Calculated properties

[r2SCAN+rVV10] TaAs2(10-1) [C2/m]/BaAu2O4(112) [I4_1/a] interface: minimum distance across the interface d_min = 1.79 Å, interface dipole barrier = -0.49 eV
[DFT (r2SCAN)] Ti3Tl on amorphous ZrO2 (remark: a learned potential made the glass; this method failed a lab check: effective work function on HfO₂): WF_eff = 3.774 eV
[hybrid DFT (HSE06)] AlAs(110) [F-43m]/InGaP2(112) [P-4m2] [zincblende (110)] heterointerface (remark: not checked against measurements): VBO (AlAs relative to InGaP2) = -0.15 eV, CBO (AlAs relative to InGaP2) = 0.04 eV
[r2SCAN+rVV10] RhSi(100) [P2_13]/Cu3TaS4(100) [P-43m] interface: minimum distance across the interface d_min = 2.30 Å, interface dipole barrier = -0.24 eV